Compound  Symmetry  Case  observed  Theory  Remark  Surface energy σ [J/m^2]
LiCl (lithium chloride)  P6$_3$mc, #186  (11-20) surface plane, film thickness 11.8 Å  -  vdW-DF-cx  -  0.35
NiCoB$_2$(110) slab  Amm2, #38  film thickness 5.2 Å  -  PBE  doubtful: it includes the strain energy of another functional's geometry  1.84
gamma-yttrium pyrosilicate(010) slab  -  film thickness 10.8 Å  -  PBEsol  -  1.09
InGaN2  Pmc21  (010) surface, 5.8 Å film  -  PBE  doubtful: it includes the strain energy of another functional's geometry  1.38
WC-type niobium nitride(11-20) slab  P-6m2, #187  film thickness 4.4 Å  -  PBEsol  -  3.24
ilmenite lithium niobate(10-11) slab  -  film thickness 4.3 Å  -  PBE  -  0.68
lacunar spinel Nb$_4$GaSe$_8$(001) slab  -  film thickness 15.5 Å  -  LDA  doubtful: it includes the strain energy of another functional's geometry  0.55
β-tin(100) slab  I4$_1$/amd, #141  film thickness 11.9 Å  Sn (I41/amd): mean surface energy = 0.685 J/m² (in Sn vapour, wire stretching)  PET-OMat-S (machine-learned potential)  -  0.37
ordered SrHf$_{0.5}$Zr$_{0.5}$O$_3$(100) slab  I4/m, #87  film thickness 11.5 Å  -  PBEsol  -  1.23
In$_3$PAsSb(11-20) slab  P3m1, #156  film thickness 6.6 Å  -  PET-MAD-S 1.6+D3(BJ) (machine-learned potential)  -  0.69
silicon-II(110) slab  -  film thickness 6.8 Å  Si (Fd-3m): surface energy = 1.81 J/m² (single crystal, (110) face, double cantilever beam)  PBE  -  1.12
TiGeSi  F222  (110) surface, 4.3 Å film  -  PBE  -  1.64
ilmenite-type magnesium metastannate(11-20) slab  -  film thickness 5.2 Å  -  rigid-ion Morse (force field)  -  1.83
B3 zinc oxide(110) slab  -  film thickness 8.2 Å  -  PBE  -  0.88
Al$_2$O$_3$ (aluminum oxide)  Pbcn, #60  (100) surface plane, film thickness 7.1 Å  Al2O3 (phase not stated): mean surface energy = 0.905 J/m² (polycrystal)  SevenNet-l3i5+D3(BJ) (machine-learned potential)  -  1.73
ordered Si$_{1.5}$Ge$_{0.5}$C(100) slab  Imm2, #44  film thickness 6.4 Å  -  PBEsol  -  1.62
orthorhombic zinc silicon nitride(100) slab  Pna2$_1$, #33  film thickness 7.9 Å  -  PBE+D3(BJ)  doubtful: it includes the strain energy of another functional's geometry  2.45
BiSr$_2$Cs$_5$Sb$_2$(100) slab  I4mm, #107  film thickness 6.0 Å  -  PBE  doubtful: the cells may differ in a second way, such as a distortion that only some of them made, so their differences needn't come from the stated change  0.17
Ca$_2$N (dicalcium nitride)  R-3m, #166  (11-20) surface plane, film thickness 5.3 Å  -  LDA  doubtful: it includes the strain energy of another functional's geometry  0.98
ordered Cd$_{0.5}$Zn$_{0.5}$O(11-20) slab  P3m1, #156  film thickness 3.4 Å  -  PBE  -  0.56
MnFe$_2$(0001) slab  P-3m1, #164  film thickness 11.9 Å  -  PBEsol  not the ground state; doubtful  2.71
ordered Na$_{0.5}$Li$_{0.5}$AlO$_2$(010) slab  C2/m, #12  film thickness 5.7 Å  -  PBEsol  -  1.55
Fe2Co  Fmmm  (010) surface, 6.0 Å film  -  AM05  doubtful: it includes the strain energy of another functional's geometry  3.03
ordered Ga$_{0.4}$Al$_{0.6}$Sb$_{0.8}$As$_{0.2}$(11-20) slab  R3m, #160  film thickness 6.5 Å  -  PBE  -  0.53
LiCsTeO$_4$(100) slab  I-4, #82  film thickness 9.1 Å  -  PET-MAD-S 1.6+D3(BJ) (machine-learned potential)  -  0.39
hexagonal sodium bismuthide(0001) slab  P6$_3$/mmc, #194  film thickness 19.3 Å  -  PBE  doubtful: it includes the strain energy of another functional's geometry  0.23
zinc-blende MgSe  F-43m  (110) surface, 6.3 Å film  -  PBEsol+D3  doubtful: it includes the strain energy of another functional's geometry  0.73
ordered PbS$_{0.5}$Se$_{0.25}$Te$_{0.25}$(11-20) slab  R3m, #160  film thickness 11.0 Å  -  BLYP  doubtful: it includes the strain energy of another functional's geometry  0.29
Cu (copper)  -  (001) surface plane, film thickness 10.7 Å  Cu (Fm-3m): mean surface energy = 1.67 J/m²  LDA  doubtful: it includes the strain energy of another functional's geometry  2.02
Sc2AlN3  Immm  (010) surface, 8.9 Å film  -  PBE  -  1.02
WAl5  P6322  (10-10) surface, 8.4 Å film  -  revPBE  doubtful: it includes the strain energy of another functional's geometry  2.06
alpha-CdSO4  Pmn21  (100) surface, 9.9 Å film  -  PW91  doubtful: it includes the strain energy of another functional's geometry  0.33